Calculated properties

Crystal & Space group & Case & Method & E$_{form}$ [eV] \\
\hline
TiTaRu$_2$ & No. 225 & neutral interstitial hydrogen (H$_\text{i}$), 32-atom cell, chemical potentials of the pure elements & PBE & 0.28 \\